## In_Hf near the a-HfO2/a-In3GaZn2O8 interface, interface 1, depth 2.1 Å into a-HfO2, 8 oxygen neighbors
HISS results
remark: one site in one model; shallow levels aren't counted
thermodynamically stable charge state with EF at the valence band maximum of amorphous In3GaZn2O8: 1 e
q at EF = E_CBM of amorphous In3GaZn2O8: -1 e